Compound; Symmetry; System; Functional; Remark; Result
Ga2Pt2La; No. 129; -; PBEsol; -; ΔHf -1.0 eV/atom
CuLiSrO2; No. 74; 1/1 superlattice; rSCAN; -; hole effective mass mh* harmonically averaged over directions 0.873 m0
HfTaCr4; F-43m; -; PBEsol; -; ΔHf -0.1 eV/atom
AuCdTi2; No. 99; 1/1 superlattice; BLYP; doubtful: it includes the strain energy of another functional's geometry; ΔHf -0.2 eV/atom
HfFeZn2Ag2; P-4m2; 2 + 2 superlattice; PBEsol; -; "N(E) within ~0.4 eV of EF 0.755 states/eV per atom; degree of spin polarisation around EF -61.79 %; GH 51.07 GPa; Young's modulus (Voigt–Reuss–Hill average) 135.4 GPa; largest local spin magnetic moment μ_spin 2.419 Bohr magnetons; Poisson's ratio νH in the Hill approximation 0.325"
La2Ni2SnSiN2; P4mm; 1 + 1 superlattice; PBEsol; -; ΔHf -1.0 eV/atom
Sc2AuCd; P4/mmm; -; PBEsol; -; bulk modulus B0 93 GPa
Y2La2GePTe2; No. 65; 3/3 superlattice; PBEsol; -; volume 28 Å³ per atom
Ca2PN3; No. 36; -; SevenNet-0 (machine-learned potential); -; ΔHf -1.1 eV/atom
RhCo4; I4/m; -; SOGGA; -; "N(E) within ~0.4 eV of EF 1.312 states/eV per atom; degree of spin polarisation around EF -38.64 %; largest local spin magnetic moment μ_spin 1.717 Bohr magnetons"
PtNiPd2Si2; No. 25; 3/3 superlattice; HSE06; -; calculated band gap 0.0 eV
SnAl4Ca2Ge; No. 65; -; r2SCAN; doubtful; lattice parameter b 9.041 Å